## CaCoSi2 (P2_1/m, No. 11)
r2SCAN results
Drude plasma frequency: 3.15 eV
Fermi-surface rms average of vF: 4.46 ×10⁵ m/s
λ × ρ0: 23.7 ×10⁻¹⁶ Ω m²
min. plasma freq.: 2.28 eV
maximum plasma energy ħω_p: 3.84 eV
ρ0λ along the best axis: 17.2 ×10⁻¹⁶ Ω m²

## IrMgNaO4 (Imma, No. 74)
r2SCAN results
5d-projected electron count per Ir site in the occupied bands: 6.4
Ir 5d-band center vs. VBM (occupied states): -3.93 eV
2p-projected electron count per O site in the occupied bands: 5.0
O 2p-band center vs. VBM (occupied states): -3.35 eV

## InV4Se8 (R-3m)
r2SCAN results
band center ε_4p − EF of occupied Se states: -3.17 eV

## IIrSe (C2/m, No. 12)
r2SCAN+rVV10 results
NN Ir–Se separation: 2.45 Å
NN Ir–I separation: 2.73 Å